DFT-PBEsol gives AuCuIn4Sn4 (space group C2) (+1.5% biaxial strain in the (001) plane, other dimensions held) (remark: doubtful) an energy relative to the unstrained cell of 3.834 meV/atom. PET-OMAD-S (machine-learned potential) gives SSeZn2 (space group Pmn21) (+0.8% biaxial strain in the (010) plane) an energy relative to the unstrained cell of 1.021 meV/atom and a mean in-plane stress, positive in tension of 0.978 GPa.